At the r²SCAN level, BaSrSb4 in P-1 (2 + 2 superlattice) shows an average distance between Ba and its 10 nearest neighbours of 3.641 angstrom.